r2SCAN+rVV10 run on C9H16O4 (space group P-1) finished: elastic stiffness constant C44 = 6.3 GPa, elastic stiffness constant C55 = 14.9 GPa, elastic stiffness constant C66 = 7.0 GPa, elastic stiffness constant C14 = 2.6 GPa, elastic stiffness constant C15 = -6.4 GPa, elastic stiffness constant C16 = -0.6 GPa
DFT-r2SCAN run on CaMnZnP (space group P4/nmm) finished: elastic stiffness constant C11 = 98.8 GPa, elastic stiffness constant C12 = 34.4 GPa, elastic stiffness constant C13 = 24.3 GPa, elastic stiffness constant C33 = 86.0 GPa, elastic stiffness constant C44 = 14.0 GPa, elastic stiffness constant C66 = 29.8 GPa